DFT results

Mg4Pb3S6Se (R3m) by LDA => cell volume per atom 27 A^3/atom
B19 TiPt (Pmma), -2% biaxial strain in the (100) plane by r²SCAN => near-Fermi-level density of states (DOS, window half-width ≈ 0.2 eV) 0.818 states/eV per atom, mean magnitude of the group velocity on the Fermi surface 4.014 10⁵ m/s, elastic strain energy 15.65 meV per atom, ⟨σ_∥⟩ (tension positive) -8.171 GPa